DFT results

Crystal  Symmetry  System  Theory  Density of states within about 0.2 eV of the Fermi level [states/eV per atom]  Mean Fermi velocity [10⁵ m/s]  Spin polarisation near the Fermi level [%]  Largest spin moment on one atom [μB]  expt.
L12 FePd3  Pm-3m, No. 221  P = 7.5 GPa  MS-PBEl  0.697  3.799  -41.90  3.411  FePd3 (Cu3Au type, Pm-3m) at ambient pressure: ordered moment 2.73 μB (for Fe, 300 K, neutron diffraction and magnetization)